DFT results

When Ag4KNBr2 in R-3m is calculated with DFT-r2SCAN, the calculated VBM–CBM gap is 0.00 eV.